Computed values

Compound  Space group  System  Method  Result
Mg$_4$ZnIn$_5$  P$\bar{1}$  (001) face, film thickness 13.5 Å  PET-OMat-S (machine-learned potential)  γ$_{surf}$ 0.50 J/m²
SrCuAs  P-6m2  (11-20) surface, 10.4 Å film  vdW-DF2  density of states N(E) averaged over approximately E$_F$ ± 0.2 eV 0.091 states/eV per atom
Cr$_3$Ni$_3$C$_2$N$_2$  Cm  -  SevenNet-0 (machine-learned potential)  maximum zone-centre vibrational frequency of the computational cell 640.3 cm⁻¹
LaZn$_2$GaAl  Imm2  -  PET-MAD-S 1.6 (machine-learned potential)  volume 19.4 A^3/atom